{"compound": "amorphous InGaZnO4", "system": "O atom (bonded to 1 In, 1 Ga and 2 Zn; 2.82 Å from the defect) at an O vacancy (charge +2; the missing O was bonded to 2 In and 2 Ga; nearest metals Ga at 2.2 Å, In at 2.3 Å, Ga at 2.3 Å, In at 2.7 Å and Zn at 3.0 Å)", "method": "DFT-r2SCAN", "remark": "such values missed their lab check; a learned potential made the glass; includes a lasting rearrangement of the glass", "¹⁷O quadrupolar coupling constant C_Q [MHz]": 2.21, "electric field gradient asymmetry parameter": 0.72}
{"compound": "Si(100)-(2×1) with Cl-saturated dimers (1 Cl on each dimer Si)", "system": "one impact of a neutral 50 eV Ar atom, incident at 55° from the normal, on a line that passes 1.76 Å from Cl 1.9 Å above the top and 0.50 Å from Cl 1.9 Å above the top, slab at 0 K, depths below the host's highest atom, negative above it", "method": "r2SCAN molecular dynamics", "remark": "one trajectory, not a mean", "ΔE_pot at 162.7 fs [eV]": 26.73, "ΔE_pot at 414.7 fs [eV]": 17.09}